Calculated properties

Task: estimate the r2SCAN+rVV10 result for an I atom (bonded to 3 Rh of the surface) of reacted HI (split into I (on Rh) and H (on Rh)) on adsorbate-free Rh(111) (surface coverage 1.01 nm⁻²) (remark: other products may be lower).
Answer: shortest bond length I-Rh (to the surface) 2.64 Å, longest bond length I-Rh (to the surface) 2.65 Å and height above the adsorbate-free surface's top heavy atom 2.2 Å